Calculated properties

Nb5Pt in C2/m / r2SCAN meta-GGA / volume per atom: 18 Å^3/atom
VNi₄S₄ in I4̄2m / HSE06 hybrid DFT / volume per atom: 15 Å^3/atom